{"formula": "ordered Ge0.5Sn0.5O", "sg": "P4/nmm", "case": "at 4 GPa", "xc": "LDA", "calculated band gap [eV]": 0.00}
{"formula": "rubidium bismuth telluride RbBiTe2", "sg": "P6_3/mmc", "xc": "PBEsol", "calculated band gap [eV]": 1.00}
{"formula": "magnesium zinc oxide Mg2ZnO3", "sg": "P-3m1", "case": "biaxially strained by +2.4% in the (0001) plane", "xc": "PBE", "calculated band gap [eV]": 3.21}
{"formula": "ordered VS1.5Se0.5", "case": "atomically thin sheet, ε_biax = +4% in plane", "xc": "LDA", "calculated band gap [eV]": 0.00}
{"formula": "rutile titania", "case": "at 7.5 GPa", "xc": "PBEsol", "calculated band gap [eV]": 1.83, "experiment": "TiO2 (rutile, P42/mnm) at ambient pressure: band gap = 3.0 eV (direct)"}
{"formula": "vanadium iron cobalt germanide VFeCoGe", "sg": "F-43m", "case": "uniaxial strain ∥ [111]: -2.25%, transverse dimensions constant", "xc": "PBEsol", "calculated band gap [eV]": 0.00}
{"formula": "CN4Ta5", "sg": "R-3m", "case": "at 4.5 GPa", "xc": "PBEsol", "calculated band gap [eV]": 0.00}
{"formula": "NbS4Te4W3", "sg": "Pm", "case": "biaxially strained by -2.4% in the (010) plane", "xc": "r²SCAN+D3(BJ)", "calculated band gap [eV]": 0.00}
{"formula": "cadmium selenite", "sg": "Pnma", "case": "biaxially strained by +1.6% in the (010) plane", "xc": "PBE", "calculated band gap [eV]": 3.30}
{"formula": "Bi3GeScSe7", "sg": "P3m1", "case": "+1.8% [0001]/[11-20] shear strain", "xc": "SCAN", "calculated band gap [eV]": 0.83}
{"formula": "wurtzite cadmium sulphide", "case": "from an initial WZ structure", "xc": "r2SCAN", "calculated band gap [eV]": 1.62, "experiment": "band gap = 2.42 eV (bulk)"}
{"formula": "MnFe2Ni9", "sg": "Cmmm", "xc": "r2SCAN", "calculated band gap [eV]": 0.00}
{"formula": "ordered Ga0.5Al0.5N", "sg": "Cm", "case": "uniaxial strain ∥ [010]: +1%, transverse dimensions constant", "xc": "HSE06@PBE", "calculated band gap [eV]": 4.23}
{"formula": "gold lithium oxide AuLi7O4", "sg": "R-3m", "xc": "PBEsol", "calculated band gap [eV]": 2.53}
{"formula": "tungsten titanium silicide WTiSi2", "sg": "Pm", "case": "ε_[100] = -0.8%, uniaxial", "xc": "PBEsol", "calculated band gap [eV]": 0.00}
{"formula": "Ir2TlSn2 intermetallic", "sg": "P-3m1", "xc": "PBEsol", "calculated band gap [eV]": 0.00}